First-principles data

Compound  Symmetry  Case  Theory  Remark  Result
W2MoS3Se3  Cm, #8  -  GLLB-SC  -  hole effective mass (harmonic mean over directions) 0.783 m_e
W3S5Se  Cm  Nb substituting for W (next to 5 S and 1 Se), 1 in 9  PBE+D3(BJ)  -  lattice parameter a 12.17 Å; lattice parameter b 3.203 Å; cell length c 9.542 Å; avg. dopant–NN distance (6 neighbors) 2.466 Å; relative change in volume per atom -0.131 %
(111) bcc K surface  -  slab thickness = 21.2 Å  DFT (PBEsol)  doubtful: the k-mesh, or the interpolation on it, may be too coarse  average DOS within approximately ±0.2 eV of the Fermi level 0.872 states/eV per atom
(11-20) Ge2STe surface  R3m, #160  slab thickness = 6.0 Å  DFT-LDA  -  calculated smallest valence-to-conduction band gap at the same k-point 0.611 eV